Computed values

B2 RuTi (-4.5% [111] uniaxial strain) was studied in GGA-PBEsol, where its density of states within about 0.2 eV of the Fermi level equals 0.255 states/eV per atom, its mean Fermi velocity equals 7.382 10⁵ m/s, its energy relative to the unstrained cell equals 24.42 meV/atom and its uniaxial stress, positive in tension equals -12.85 GPa.

Within r2SCAN+D3(BJ), monoclinic InAg₃Sr₂ (Cm) is found to have an energy of formation of -0.33 eV/atom.

Within r²SCAN, cubic InAgLaSr (F4̄3m) is found to have an electron-phonon coupling constant λ of 0.562 and an electrons' mean free path at 300 K of 3.963 nm.

orthorhombic Mo₂TiTa (Cmmm) was studied in GGA-PBEsol, where its Poisson's ratio (Hill average) equals 0.353, its longitudinal speed of sound in a polycrystal equals 5.280 km/s, its transverse speed of sound in a polycrystal equals 2.515 km/s and its elastic Debye temperature equals 334.9 K.